Computed values

1. Nd1 Si2 Zn2 (space group I4/mmm, tetragonal), at 8 GPa: GGA-PBEsol cell parameter a 3.952 angstrom, unit-cell edge length c 10.25 angstrom, calculated density 6.871 g/cm³, nearest-neighbor distance averaged over all atoms 2.494 angstrom, shortest Zn–neighbor distance in the first coordination shell 2.431 angstrom, longest Zn bond length in the first coordination shell 2.431 angstrom
2. Fe1 Ni1 Pt2 (space group P4/mmm, tetragonal), +1% uniaxial strain along [001]: GGA-PBEsol cell parameter a 3.798 angstrom, unit-cell edge length c 3.666 angstrom, calculated density 15.85 g/cm³, nearest-neighbor distance averaged over all atoms 2.639 angstrom, shortest Ni–neighbor distance in the first coordination shell 2.639 angstrom, longest Ni bond length in the first coordination shell 2.685 angstrom [measured: unstrained Fe1 Ni1 Pt2 (ferronickelplatinum, P4/mmm): a = 3.871, c = 3.635 Å, density 15.39 g/cm³ (calculated from X-ray cell)]
3. SnGe4Te5 (space group I4/mmm), at 4 GPa: GGA-PBE cell parameter a 4.215 angstrom, unit-cell edge length c 29.74 angstrom, calculated density 6.584 g/cm³, nearest-neighbor distance averaged over all atoms 2.926 angstrom, shortest Te–neighbor distance in the first coordination shell 2.900 angstrom, longest Te bond length in the first coordination shell 3.074 angstrom
4. Mo1 N2 W1 (space group P-3m1, trigonal), +0.5% uniaxial strain along [0001]: GGA-PBE cell parameter a 2.853 angstrom, unit-cell edge length c 5.780 angstrom, calculated density 12.54 g/cm³, nearest-neighbor distance averaged over all atoms 2.189 angstrom, shortest Mo–neighbor distance in the first coordination shell 2.196 angstrom, longest Mo bond length in the first coordination shell 2.196 angstrom
5. B3 Co4 (space group C2/c, monoclinic), at 10 GPa: GGA-PBEsol cell parameter a 6.193 angstrom, unit-cell parameter b 4.795 angstrom, unit-cell edge length c 7.463 angstrom, calculated density 8.182 g/cm³, nearest-neighbor distance averaged over all atoms 1.924 angstrom, shortest Co–neighbor distance in the first coordination shell 1.955 angstrom
6. Ga4 In1 P2 Sb3 (space group R3m, rhombohedral): GGA-PBEsol cell parameter a 4.198 angstrom, unit-cell edge length c 51.45 angstrom, calculated density 5.208 g/cm³, nearest-neighbor distance averaged over all atoms 2.490 angstrom
7. Be1 Co2 Fe1 (space group P4/mmm, tetragonal): GGA-PBEsol cell parameter a 3.784 angstrom, unit-cell edge length c 2.727 angstrom, calculated density 7.771 g/cm³, nearest-neighbor distance averaged over all atoms 2.332 angstrom
8. Ba1 N2 O8 V1 (space group C2/m, monoclinic): PBE+U cell parameter a 7.764 angstrom, unit-cell parameter b 4.965 angstrom, unit-cell edge length c 7.642 angstrom, lattice parameter β (conventional cell) 96.80 °
9. rock-salt ZrN (space group Fm-3m), at 6 GPa: GGA-PBEsol cell parameter a 4.512 angstrom, calculated density 7.609 g/cm³, nearest-neighbor distance averaged over all atoms 2.256 angstrom, shortest Zr–neighbor distance in the first coordination shell 2.256 angstrom, longest Zr bond length in the first coordination shell 2.256 angstrom, ΔV/V -2.100 % [measured: ZrN (fcc, Fm-3m) at ambient pressure: density 7.09 g/cm³; ZrN (rock salt, Fm-3m) at ambient pressure: a = 4.61 Å]
10. NiSnV2O8 (space group C2/m): GGA-PBE cell parameter a 8.487 angstrom, unit-cell parameter b 5.718 angstrom, unit-cell edge length c 6.354 angstrom, calculated density 4.388 g/cm³, nearest-neighbor distance averaged over all atoms 1.774 angstrom, lattice parameter β (conventional cell) 91.42 °
11. Ge3 Ni8 Si1 (space group P-6m2, hexagonal), at 4 GPa: GGA-PBE cell parameter a 3.976 angstrom, unit-cell edge length c 10.06 angstrom, calculated density 8.624 g/cm³, nearest-neighbor distance averaged over all atoms 2.361 angstrom, shortest Ni–neighbor distance in the first coordination shell 2.296 angstrom, longest Ni bond length in the first coordination shell 2.657 angstrom
12. Mo3 Te8 W1 (space group Imm2, orthorhombic), +3% biaxial strain in the (010) plane: rev-vdW-DF2 cell parameter a 3.641 angstrom, unit-cell parameter b 27.71 angstrom, unit-cell edge length c 6.307 angstrom, calculated density 7.790 g/cm³, nearest-neighbor distance averaged over all atoms 2.753 angstrom, shortest Mo–neighbor distance in the first coordination shell 2.753 angstrom
13. Se1 Te3 W2 (space group P-3m1, trigonal): PBE+D3(BJ) cell parameter a 3.442 angstrom, unit-cell edge length c 27.02 angstrom, calculated density 9.932 g/cm³, nearest-neighbor distance averaged over all atoms 2.664 angstrom
14. Hf3 P2 S3 (space group P-62m, hexagonal), -3% biaxial strain in the (0001) plane: GGA-PBE cell parameter a 6.893 angstrom, unit-cell edge length c 3.625 angstrom, calculated density 7.723 g/cm³, nearest-neighbor distance averaged over all atoms 2.513 angstrom, shortest Hf–neighbor distance in the first coordination shell 2.427 angstrom, longest Hf bond length in the first coordination shell 2.772 angstrom
15. LiAlPCl (space group P63mc): GGA-PBEsol cell parameter a 4.122 angstrom, unit-cell edge length c 12.23 angstrom, calculated density 1.852 g/cm³, nearest-neighbor distance averaged over all atoms 2.332 angstrom
16. Li1 Nb1 O2 S1 (space group Cc, monoclinic): GGA-PBEsol cell parameter a 9.527 angstrom, unit-cell parameter b 5.649 angstrom, unit-cell edge length c 6.137 angstrom, calculated density 4.122 g/cm³, nearest-neighbor distance averaged over all atoms 2.000 angstrom, lattice parameter β (conventional cell) 126.9 °